Computed values

An O atom (bonded to 2 Ga and 1 Zn at 1.83 to 2.09 Å) in amorphous In-Ga-Zn-O (In:Ga:Zn = 2:3:1) (defect-free, quenched sample 7) was studied in r²SCAN (remark: such values missed their lab check; a learned potential made the glass), where its oxygen-17 quadrupolar coupling C_Q equals 5.14 MHz and its η_Q equals 0.87.
An O atom (neighbours In at 2.02 Å (which has 5 O), In at 2.05 Å (5 O), Zn at 2.09 Å (5 O), Zn at 2.33 Å (5 O); 2.54 Å from the defect) at an O vacancy (charge +2; the missing O was bonded to 3 In and 1 Zn; nearest metals Zn at 1.8 Å, In at 2.5 Å, In at 2.7 Å, In at 2.7 Å and Zn at 3.0 Å) in amorphous InZnO_x (In/Zn = 1/1) was studied in HSE06 on r²SCAN geometries (remark: such values missed their lab check; a learned potential made the glass; includes a lasting rearrangement of the glass), where its oxygen-17 quadrupolar coupling C_Q equals 3.07 MHz and its η_Q equals 0.59.
An O atom (bonded to 1 In and 2 Ga at 1.86 to 2.11 Å) (the higher in coupling of 2 such) in amorphous InGaO_x (In/Ga = 1/5) (defect-free, quenched sample 4) was studied in r²SCAN (remark: such values missed their lab check; a learned potential made the glass), where its oxygen-17 quadrupolar coupling C_Q equals 4.88 MHz and its η_Q equals 0.24.
An O atom (bonded to 1 Ga and 2 Zn at 1.81 to 1.93 Å) (the higher in coupling of 2 such) in amorphous GaZnO_x (Ga/Zn = 1/2) (defect-free, quenched sample 7) was studied in r²SCAN (remark: such values missed their lab check; a learned potential made the glass), where its oxygen-17 quadrupolar coupling C_Q equals 4.91 MHz and its η_Q equals 0.29.